monoclinic Ca4Si2Se7S (Pm, monoclinic) was studied in r2SCAN+D3(BJ), where its mean electronic relative permittivity equals 5.364 and its long-wavelength refractive index (mean over directions) equals 2.316.